First-principles data

Within DFT-r2SCAN, CaPdPtGe2 [P4/nmm] is found to have a resistivity times mean free path along worst axis of 38.6 ×10⁻¹⁶ Ω m².
Mg4Pd3Cu [R-3m, no. 166] was studied in DFT-r2SCAN, where its resistivity times mean free path along worst axis equals 9.54 ×10⁻¹⁶ Ω m².
HfTiAu [P4/nmm, no. 129] was studied in DFT-r2SCAN, where its resistivity times mean free path along worst axis equals 24.5 ×10⁻¹⁶ Ω m².
Ba6IrAg2Au [P2_1/c, no. 14] was studied in DFT-r2SCAN, where its resistivity times mean free path along worst axis equals 70.4 ×10⁻¹⁶ Ω m².